Calculated properties

DFT-LDA run on Sr2YTaO6 [P21/c], (010) surface, 5.9 Å film (remark: doubtful: it includes the strain energy of another functional's geometry) finished: surface energy = 1.4 J/m^2
DFT (PBEsol) run on tetragonal Ti3Ir2Pt(110) slab [P4/mmm, tetragonal], 8.1 Å thick finished: surface energy = 2.5 J/m^2
DFT (PBEsol) run on orthorhombic Y2Co2Ga(100) slab [Cmmm, orthorhombic], 7.4 Å thick finished: surface energy = 1.6 J/m^2
DFT (PBEsol) run on hexagonal PdAg(11-20) slab [P-6m2, hexagonal], 8.4 Å thick finished: surface energy = 1.6 J/m^2
DFT (PBEsol) run on MnPt3 [P63/mmc], (0001) surface, 6.8 Å film finished: surface energy = 1.8 J/m^2
r²SCAN+SOC run on rhombohedral CaPdCuGa(11-20) slab [R3m, rhombohedral], 12.8 Å thick (remark: doubtful: it includes the strain energy of another functional's geometry) finished: surface energy = 1.1 J/m^2
HISS run on Sr2AlGeAs [P21/m], (010) surface, 12.8 Å film (remark: doubtful: it includes the strain energy of another functional's geometry) finished: surface energy = 0.8 J/m^2
AM05 run on orthorhombic CaCuO2(110) slab [Cmmm, orthorhombic], 8.1 Å thick (remark: doubtful: it includes the strain energy of another functional's geometry) finished: surface energy = 1.2 J/m^2
r²SCAN+D3(BJ)-ATM run on hexagonal vanadium diboride(10-11) slab, 15.6 Å thick finished: surface energy = 2.5 J/m^2
PET-MAD-S 1.6 (machine-learned potential) run on monoclinic CaPtSi(010) slab [P2_1/c, monoclinic], 8.6 Å thick finished: surface energy = 1.1 J/m^2
HSE06 hybrid DFT run on orthorhombic LuInO3(100) slab [Pnma, orthorhombic], 11.4 Å thick finished: surface energy = 1.3 J/m^2
DFT (PBEsol) run on orthorhombic Pb3SeTe2(100) slab [Pmmn, orthorhombic], 6.7 Å thick finished: surface energy = 0.5 J/m^2
MACE-MPA-0 (machine-learned potential) run on AgIn2PSe2 [I-4m2], (100) surface, 4.2 Å film finished: surface energy = 0.3 J/m^2
DFT (PBEsol) run on TlFeBr4 [Pnna], (001) surface, 10.1 Å film (remark: not the ground state) finished: surface energy = 0.0 J/m^2
r2SCAN meta-GGA run on orthorhombic BiAlO3(001) slab [Pcca, orthorhombic], 14.7 Å thick finished: surface energy = 1.7 J/m^2
HSE06 hybrid DFT run on monoclinic SrAg3Ga2(110) slab [C2/m, monoclinic], 8.2 Å thick (remark: doubtful: it includes the strain energy of another functional's geometry) finished: surface energy = 0.8 J/m^2
DFT (PBEsol) run on tetragonal ScPt2Si2(100) slab [P4/nmm, tetragonal], 9.7 Å thick finished: surface energy = 1.8 J/m^2
DFT (PBEsol) run on trigonal ZrNbAlC(11-20) slab [P-3m1, trigonal], 8.0 Å thick finished: surface energy = 2.5 J/m^2
HSE06 hybrid DFT run on trigonal K2PbSnAs2(11-20) slab [P3m1, trigonal], 6.3 Å thick finished: surface energy = 0.4 J/m^2
EAM (force field) run on orthorhombic TaPt5(100) slab [Cmmm, orthorhombic], 9.8 Å thick finished: surface energy = 2.0 J/m^2
GAM run on orthorhombic HfZr2(001) slab [Cmcm, orthorhombic], 10.1 Å thick (remark: doubtful: it includes the strain energy of another functional's geometry) finished: surface energy = 2.1 J/m^2
HISS run on trigonal YGaGe(11-20) slab [P3m1, trigonal], 4.1 Å thick (remark: doubtful: it includes the strain energy of another functional's geometry) finished: surface energy = 1.1 J/m^2
MACE-MPA-0 (machine-learned potential) run on ZrNiGe half-Heusler(110) slab, 6.2 Å thick finished: surface energy = 1.9 J/m^2
rigid-ion Morse (force field) run on Mg3ZnO4 [Cm], (010) surface, 8.2 Å film finished: surface energy = 1.3 J/m^2
r2SCAN meta-GGA run on trigonal Pt7Ni2(11-20) slab [P-31m, trigonal], 4.7 Å thick finished: surface energy = 2.0 J/m^2
DFT (PBEsol) run on rhombohedral Zr4C3P(11-20) slab [R-3m, rhombohedral], 8.4 Å thick finished: surface energy = 2.9 J/m^2
r²SCAN+SOC run on alpha-uranium disilicide(100) slab, 3.8 Å thick finished: surface energy = 1.8 J/m^2
DFT (PBEsol) run on MnNi5 [Cmmm], (010) surface, 5.2 Å film finished: surface energy = 2.6 J/m^2
HSE06 hybrid DFT run on hexagonal FeAl6Ge2(10-10) slab [P-62m, hexagonal], 11.7 Å thick (remark: doubtful: it includes the strain energy of another functional's geometry) finished: surface energy = 0.7 J/m^2
HSE03+SOC run on tetragonal TaNiAl2(110) slab [P4/mmm, tetragonal], 6.0 Å thick (remark: doubtful: it includes the strain energy of another functional's geometry) finished: surface energy = 2.1 J/m^2
r2SCAN meta-GGA run on CaLa2Pd2 [P4/mbm], (101) surface, 12.7 Å film finished: surface energy = 1.0 J/m^2
PET-OMat-S (machine-learned potential) run on tetragonal Ba2MgAu(110) slab [P4/mmm, tetragonal], 11.4 Å thick finished: surface energy = 0.3 J/m^2